solid Sr(C2H12B2N)2(dme) (C2H12B2N has SMILES [BH3-][N+]([BH3-])(C)C), molecular crystal, space group P-1, 4 formula units per primitive cell, hypothetical packing copied from the Ca analogue; rev-vdW-DF2; mean bond length ⟨d(Sr–O)⟩ 2.554 angstrom; mean bond length ⟨d(Sr–B)⟩ 2.915 angstrom; min. intermol. B-H dist. 2.67 angstrom; shortest nonbonded H...H distance between molecules 2.13 angstrom; min. intermol. C-B dist. 3.43 angstrom